Computed values

Task: estimate the r2SCAN result for tetragonal Bi2 O2 S1 (space group I4/mmm, tetragonal) (remark: has imaginary modes).
Answer: electronic dielectric constant 9.75, index of refraction 3.12, refractive index anisotropy (Δn) 0.307, electronic zero-frequency reflectivity R(0) 0.265, electronic polarisability 15.8 Å³ per formula unit and highest polar LO phonon frequency 532 1/cm

Task: estimate the r2SCAN result for orthorhombic Lu1 O12 Y7 (space group I2₁2₁2₁, orthorhombic).
Answer: electronic dielectric constant 3.76, ionic permittivity 9.02, index of refraction 1.94, refractive index anisotropy (Δn) 0.002, electronic zero-frequency reflectivity R(0) 0.102 and electronic polarisability 33.9 Å³ per formula unit